Simulation summary

According to rev-vdW-DF2, Hf(N(CH3)2)3(NH3) adsorbed on Hf/N-terminated HfN(100) (remark: the program warned about an electronic state) has a Hf-H bond length within the adsorbate of 2.29 Å and a C-H bond length within the adsorbate of 1.15 Å.